First-principles data

Within DFT (r2SCAN), SnAuYCa(110) surface (#216) (film thickness 5.2 Å) is found to have an electron affinity (EA) of 2.96 eV.

Within DFT (LDA), VGe$_{2}$O$_{6}$(001) surface (#15) (film thickness 5.2 Å) is found to have an electron affinity (EA) of 6.03 eV.

WPtSrO$_{6}$(11-20) surface (#149) (film thickness 5.2 Å) was studied in hybrid DFT (HSE06) (remark: doubtful: a missing or small moment may come from starting with too little spin, or none), where its electron affinity (EA) equals 5.29 eV.

Within TASK, Si$_{2}$CGe(110) surface (#42) (film thickness 8.1 Å) is found to have an electron affinity (EA) of 4.43 eV.

Within hybrid DFT (HSE06), ZnSe(11-20) surface (#160) (film thickness 4.0 Å) is found to have an electron affinity (EA) of 2.96 eV. In the lab, ZnSe (F-43m) shows an electron affinity of 4.09 eV (approximate value).

Within PBEsol+U, the (110) surface of V2AgO6 (P-1) (9.9 Å film) is found to have an electron affinity (EA) of 6.46 eV.

Within HISS, a sheet of Ga3SeS2 (Cm) (1 layer) (remark: doubtful) is found to have an electron affinity (EA) of 3.17 eV.

The (100) surface of ScCuSSe (C2/m) (6.2 Å film) was studied in vdW-DF3-opt1, where its electron affinity (EA) equals 4.11 eV.

Within DFT-PBEsol, LiCNS(010) surface (#62) (film thickness 5.4 Å) (remark: doubtful: the cells may differ in a second way, such as a distortion that only some of them made, so their differences needn't come from the stated change) is found to have an electron affinity (EA) of 2.79 eV.

Zn$_{2}$BeS$_{3}$(010) surface (#44) (film thickness 5.5 Å) was studied in DFT-PBEsol, where its electron affinity (EA) equals 3.52 eV.

Hf$_{3}$N$_{4}$(001) surface (#12) (film thickness 16.2 Å) was studied in HSEsol, where its electron affinity (EA) equals 3.92 eV.

An atomically thin sheet of SnInScF$_{6}$ (#143) (2-layer stack) was studied in rVV10 (remark: doubtful), where its electron affinity (EA) equals 5.36 eV.